Computed values

compound & space group & case & functional & result \\
\hline
MgSn5O6 & Pmm2 & sheet, 2 layers & HSE06@PBE & calculated bandgap energy 1.63 eV \\
Y₂O₃ & Pccn, #56 & (010) surface, 12.1-Å-thick slab & DFT-r2SCAN & average nearest-neighbour interatomic distance 2.128 Å; distance between the top and bottom atomic planes of the slab 10.59 Å; shortest interatomic distance d_min 2.017 Å \\